Q: What does TASK give for Si substituting for Bi in SrBi2Al2O7 (space group R32) (1 in 8)?
A: The calculated widest band gap in the vicinity of the Fermi level is 3.051 eV and the calculated energy gap between occupied and unoccupied states is 3.051 eV.

Task: estimate the rSCAN result for a (112̄0)-oriented surface of Ca₂NBr (space group R3̄m) (5.5 Å thick film).
Answer: CBM depth below vacuum 2.19 eV

Task: estimate the vdW-DF-cx result for sulfur substituting for oxygen (site 2 of 3) in zinc tantalum oxide ZnTa₂O₆ (space group Imm2) (site fraction 1/24).
Answer: calculated widest band gap in the vicinity of the Fermi level 1.578 eV and calculated energy gap between occupied and unoccupied states 1.578 eV
In experiments on undoped ZnTa2O6 (Pbcn), the band gap is 4.36 eV.

Q: What does PET-OMAD-S (machine-learned potential) give for Mg₃YSc₃ intermetallic (space group P6₃/m)?
A: The atomic volume is 24.1 Å³/atom.

Q: What does PET-OMAD-S (machine-learned potential) give for In5N4P (space group R3m)?
A: The incompressibility is 109 GPa.

Task: estimate the r2SCAN+rVV10 result for FePt2Ni (space group I-4m2).
Answer: near-Fermi-level density of states (DOS, window half-width ≈ 0.2 eV) 0.767 states/eV per atom, mean carrier speed at the Fermi energy 3.190 10⁵ m/s, spin polarisation in the vicinity of the Fermi level -56.73 % and max. atomic spin moment m_s 3.381 μ_B

Task: estimate the HSE06 result for a (010)-oriented surface of La₂Co₂Ge₂N (space group C2/m) (5.9 Å thick film) (remark: doubtful: it includes the strain energy of another functional's geometry).
Answer: γ_surf 1.42 J m⁻²

Task: estimate the optPBE-vdW result for Cl substituting for Se (next to 2 Hf and 1 Te) in a sheet of HfTeSe4 (1 in 24) (remark: doubtful: it includes the strain energy of another functional's geometry).
Answer: substitution energy E_sub -0.51 eV

Task: estimate the PBEsol result for the hafnium tantalum antimonide Hf₄TaSb₄ (space group I4/m).
Answer: E_form -0.44 eV/atom

Task: estimate the r2SCAN result for a neutral vacancy on the lead sublattice in lead tin selenide PbSn₃Se₄ (space group Cmmm) (supercell size: 32 atoms, reference: pure elements).
Answer: formation energy 1.35 eV

Task: estimate the MS-B86bl result for the (001) surface of FeCo3Ge (space group Cmcm) (4.0 Å film).
Answer: magnetic moment 1.60 μ_B/atom

Task: estimate the r2SCAN result for a (110) slab of MnPd₄Cu₄ intermetallic (film thickness ~11 Å, plane indexed on the ordered lattice, Zn replacing the outermost Cu atoms).
Answer: near-Fermi-level density of states (DOS, window half-width ≈ 0.2 eV) 0.304 states/eV per atom, spin polarisation in the vicinity of the Fermi level -6.61 % and max. atomic spin moment m_s 4.073 μ_B